First-principles data

r²SCAN predicts that interfacial Al_Si in the rough model of SiO₂ on Si(001) (1.69 x 10^14 cm^-2) (remark: a nearly equal site gives another shift; includes band bending; an idealized interface; this method failed its lab check) has a potential step from the dopant (rise of SiO2's bands against Si's) of 0.51 eV.
r2SCAN+rVV10 predicts that Pm3̄m YPt₃(110) deposited on Pnma La₂TiO₅(100) has a shortest distance across of 2.36 Å and an interface dipole of 0.20 eV.
r²SCAN gives a crystalline Zr₃TaC₄ gate electrode on a-HfO₂, interfacial oxygen 4.5 nm⁻² (remark: a learned potential made the glass) a work function of the parted electrode of 4.724 eV.
r2SCAN+rVV10 predicts that P6322 Ni3N(0001) on P-3m1 SrMg2Sb2(0001) has a shortest distance across of 2.53 Å and an interface dipole of 2.01 eV.
r2SCAN+rVV10 with HSE06 band edges predicts that I-42d AgInTe2(001) on I4/mmm Sr4P2O(001) has a valence offset (film less substrate) of 0.07 eV and a conduction offset (film less substrate) of -1.04 eV.
r2SCAN+rVV10 predicts that a Cu(111)/Nb₂C(011̄2) stack has a work of separation of 3.25 J/m², a work of adhesion (at most twice the metal's surface energy) of 3.25 J/m², a contact angle of 41 degrees and a spacing of 1.85 Å.
dielectric-dependent PBE0 gives the interface between a-Y₀.₈Sc₀.₂O₀.₉₁N₀.₃₉ and 4H-SiC (remark: a learned potential made the glass) a computed insulator gap of 3.571 eV.
r2SCAN+rVV10 gives a CuPd(110)/Ti-terminated Ti₂AlC(0001) stack a spacing of 2.17 Å.
r2SCAN+rVV10 predicts that F4̄3m ZnTe(110) grown on I4̄2d CuGaTe₂(110) (remark: this method missed its lab check) has a conduction offset (film less substrate) of 0.42 eV.
r2SCAN with HSE06 band edges predicts that the Hf₂Pd/AlGaAs₂(001) interface (remark: this method failed its lab check) has an electron barrier of 0.82 eV and a hole barrier of 0.92 eV.
r2SCAN with HSE06 band edges gives a crystalline Ti₃ScC₄ gate electrode on a-ZrO₂, interfacial oxygen 2 nm⁻² (remark: a learned potential made the glass; doubtful) a hole barrier of 4.327 eV.
r2SCAN+rVV10 gives Fm3̄m NaCl(110) deposited on R3̄m BaGeF₆(112̄0) a work of separation of 0.29 J/m², a shortest distance across of 2.33 Å and an interface dipole of -0.02 eV.